DFT results

formula, symmetry, system, method, result
LiNb₂O₅, Pmmn, -, DFT-PBE, density of states within about 0.4 eV of the Fermi level 0.126 states/eV per atom
V₃TaNb₂C₆, P6̄, -, DFT-PBEsol, density of states within about 0.4 eV of the Fermi level 0.525 states/eV per atom; energy of mixing from VTaC2 and VNbC2 in the P-6 structure 0.832 meV/atom
InGaBi2, R3m, "Se substituting for Bi (next to 3 Ga and 1 In), 25% Se", DFT (LDA), density of states within about 0.4 eV of the Fermi level 0.243 states/eV per atom
InGaPSb, R3m, "Ti_Ga, site fraction 1/7", DFT-PBE, density of states within about 0.4 eV of the Fermi level 0.298 states/eV per atom
TaNb₃As₂P₂, Cm, "S_P (next to 6 Nb), dopant: S, 25%", DFT-PBEsol, density of states within about 0.4 eV of the Fermi level 0.276 states/eV per atom
Hf₂CSn MAX phase, -, "N_C, dopant: N, 25%", DFT (LDA), density of states within about 0.4 eV of the Fermi level 0.372 states/eV per atom
6R-TaS₂, -, "neutral V_Ta (site 1 of 2), 24 atoms/cell", vdW-DF, density of states within about 0.4 eV of the Fermi level 0.543 states/eV per atom
LaFeSi, P4/nmm, "neutral V_Fe, 24 atoms/cell", DFT-r2SCAN, density of states within about 0.4 eV of the Fermi level 0.825 states/eV per atom
Ta₂CN, Pmma, -, DFT-PBE, density of states within about 0.4 eV of the Fermi level 0.432 states/eV per atom
TaNbW₂Si₈, P1̄, -, WC, density of states within about 0.4 eV of the Fermi level 0.251 states/eV per atom
Cr2MoSi, Ama2, -, DFT-PBE, density of states within about 0.4 eV of the Fermi level 0.688 states/eV per atom; energy of mixing from Cr3Si and Mo3Si in the Pm-3n structure 49.95 meV/atom
IrPdGe, P4/nmm, "Pb_Ge, site fraction 1/8", DFT-PBE, density of states within about 0.4 eV of the Fermi level 0.702 states/eV per atom
Fe, I4/mmm, "Ru_Fe, site fraction 1/32", DFT-PBE, density of states within about 0.4 eV of the Fermi level 1.281 states/eV per atom; spin polarisation near the Fermi level 0.03 %; net spin moment of the cell 0.738 μB; largest spin moment on one atom 1.816 μB
ordered PtS₀.₅Se₁.₅, P3m1, "Te_Se (site 1 of 3), site fraction 1/12", optB88-vdW, density of states within about 0.4 eV of the Fermi level 0.248 states/eV per atom
TiNb₂Mo₄, Cm, -, DFT (LDA), density of states within about 0.4 eV of the Fermi level 0.839 states/eV per atom
tetragonal LaC2, I4/mmm, -, WC, density of states within about 0.4 eV of the Fermi level 0.342 states/eV per atom